DFT results

[r2SCAN] Na3Ag2Cl5 (space group Immm): minimum optical phonon frequency ω_min at the Γ point (imaginary modes negative) = 40.36 cm^-1
[PBE] GeSiS4 (space group I-4), As substituting for S, 1 in 20 (remark: doubtful: it includes the strain energy of another functional's geometry): energy of substitution = 1.71 eV
[PBE+D3(BJ)] (001)-oriented alpha-cristobalite SiO2 surface (space group P4_12_12, #92), d_slab = 7.0 Å: valence band maximum below the vacuum level = 8.04 eV; vs measured: SiO2 (amorphous): ionisation energy = 9.4 eV
[PBEsol] NaCoF4 (space group Cmmm), O substituting for F (next to 1 Co), 12.5% O: total spin moment m_s of the cell = 7 μB, largest local magnetic moment (spin contribution) = 2.725 μB
[PBE] (001)-oriented Ga2Al2SiO8 surface (space group C2/m, #12), d_slab = 15.0 Å: theoretical band gap = 1.66 eV
[r2SCAN] (110)-oriented TiTaRu2 surface (space group P4/mmm, #123), d_slab = 6.5 Å (remark: doubtful): electronic DOS in a window of about ±0.2 eV centered on the Fermi energy = 0.713 states/eV per atom
[MACE-MPA-0 (machine-learned potential)] Ga6P5As (space group P3m1, #156), neutral interstitial H (H(i)), pure-element reservoirs, 48-atom supercell: defect formation energy = 1.22 eV
[PBE] (100)-oriented ordered Hf0.5Ti0.5O2 surface (space group Pmn2_1, #31), d_slab = 3.9 Å: conduction band minimum below the vacuum level = 3.41 eV
[PBEsol] TiSiC2 (space group P6_3mc, #186): unit-cell parameter a = 3.222 Å, lattice constant c = 10.27 Å
[HSEsol] Sn2Pt2S4Te3Se, sheet (remark: doubtful: it includes the strain energy of another functional's geometry): enthalpy of mixing from the two-dimensional end members SnPtS2Se2 and SnPtS2Te2 of the same structure type = 5.883 meV atom⁻¹
[r2SCAN] (100)-oriented KCdSb surface (space group P4/nmm, #129), d_slab = 9.6 Å: surface formation energy = 0.36 J/m^2
[PBEsol] InGa4AlP6 (space group P3m1, #156), neutral missing Ga atom (VGa) (site 2 of 4), pure-element reservoirs, 36-atom supercell (remark: doubtful): defect formation energy = 4.30 eV
[EAM (force field)] NiPd2Co (space group P-6m2, #187): V/N = 13.2 Å³ per atom
[HSE06@PBE] (001)-oriented RuS2 surface (space group Pnnm, #58), d_slab = 19.8 Å: theoretical band gap = 0.96 eV; vs measured: bulk RuS2 (Pa-3): band gap = 1.3 eV
[PBEsol] ZnSnSb2 (space group I-42d), (110) surface, 8.9 Å film: valence band maximum below the vacuum level = 4.52 eV
[PBEsol] Mg4CdS5 (space group I-4m2), (100) surface, 6.0 Å film: mean nearest-neighbour (NN) spacing = 2.404 Å, distance between the top and bottom atomic planes of the slab = 4.401 Å, separation of the closest pair of atoms = 2.365 Å
[LDA] WSTe (space group P-6m2, #187), neutral missing S atom (VS), 24 atoms/cell: theoretical HOMO-LUMO energy gap ΔE_HL = 0.000 eV
[PBE] (10-10)-oriented HgSe surface (space group P3_221, #154), d_slab = 8.7 Å: surface formation energy = 0.38 J/m^2
[r2SCAN+rVV10] SnMoS4 (space group P2_1/m, #11) (remark: doubtful: it includes the strain energy of another functional's geometry): formation energy = -0.63 eV per atom
[optB88-vdW] Si (space group Cmcm, #63), neutral vacancy (VSi) (site 2 of 2), biaxially strained by +1% in the (11-20) plane, cell of 32 atoms: theoretical largest energy gap near the Fermi level = 0.698 eV, theoretical HOMO-LUMO energy gap ΔE_HL = 0.698 eV; vs measured: undoped Si (Fd-3m): band gap = 1.1 eV (bulk)
[PBE+D4] Na2LiN3O6 (space group Imm2), (010) surface, 15.4 Å film: valence band maximum below the vacuum level = 5.03 eV
[optB88-vdW] ordered Sn0.5Ge0.5 (space group R-3m, #166), Ga atom occupying a Sn lattice site (GaSn), 1-in-14 replacement: electronic DOS in a window of about ±0.4 eV centered on the Fermi energy = 0.147 states/eV per atom
[PBEsol] ordered Sc0.625Al0.375N (space group Cmm2, #35), neutral missing Sc atom (VSc) (site 3 of 4), 32 atoms/cell: mean outward relaxation of the nearest neighbours around the defect = 0.083 Å, displacement d_max of the most displaced host atom = 0.123 Å
[PBEsol] (010)-oriented BiSbSTe2 surface (space group Cm, #8), d_slab = 4.2 Å: conduction band minimum below the vacuum level = 3.68 eV